Simulation summary

Calculations on a surface Si atom (bonded to 4 O; 2.9 Å below the surface's top heavy atom; one of 4 alike) of (101) face of alpha-cristobalite (SiO$_{2}$) bearing 4.9 chlorine atoms per square nanometer with r2SCAN+rVV10 yield a length of the shortest silicon–oxygen bond of 1.61 Å and a longest Si–O bond length of 1.62 Å.